Simulation summary

Q: What does r²SCAN+U give for iron antimonate (Cmmm, No. 65) (remark: without LO-TO splitting)?
A: The ω_max(Γ) is 759 1/cm.

Q: What does Eliashberg theory (on r²SCAN's linear response, with PBEsol's spin-orbit correction) give for Pt6ZnIn (P4/mmm, No. 123)?
A: The r2SCAN λ⟨ω²⟩ with spin-orbit correction where applied is 77 meV² and the logarithmic average phonon frequency ω_log in r2SCAN, including any spin-orbit correction is 10.3 meV.